| Compound | Case | Theory | Remark | Result |
|---|---|---|---|---|
| (110) face of RhAl in the CsCl structure beneath a thin ruthenium layer quenched from the melt | 32×10¹⁴ atoms/cm² in the layer, 2-sample average, 100 Å² lateral cell | r2SCAN | a learned potential made the layer | d(Al–Ru), mean over bonds between added atoms and substrate 2.77 Å; d(Rh–Ru), mean over bonds between added atoms and substrate 2.90 Å |
| CsCl-type RuAl(110) carrying a lone Ru adsorbate in every surface cell | slab supercell with a 101 Å² surface area per side | r2SCAN | - | d(Al–Ru), mean over bonds between added atoms and substrate 2.60 Å; mean Ru–Ru bond distance between adsorbed atoms and the substrate 2.30 Å |